When diffusion of the pair of substitutional P and a vacancy on Ru sites along the Σ7 (321)[-111] symmetric tilt grain boundary in CsCl-type RuAl is calculated with DFT-PBEsol (remark: not checked against measurements; the defect's lowest form includes an antisite, and might come apart), the E_segr vs the same defect in bulk RuAl (<0 = bound) is -2.69 eV.